First-principles data

Crystal & System & Functional & Remark & Mean effective coordination number of La & Mean bond length of La [Å] & Mean Bader charge of La [e] & Shortest distance from La to La [Å] & Shortest distance from La to O vacancy [Å] & Mean change in the bond vectors far from the dopants [Å] \\
\hline
unsupported (101) nanosheet comprising 6 cationic layers of t-HfO₂ (P42/nmc) & hkl for a 3.6 × 3.6 × 5.2 Å cell, adsorbate-free, 2 Hf → La substitution + 1 O vacancy per 45 Å² cell, La in cation layer 1 from the surface & r2SCAN+rVV10 & not checked against measurements; the doped film is only metastable & 6.3 & 2.419 & 2.15 & 3.55 & 4.12 & 0.02 \\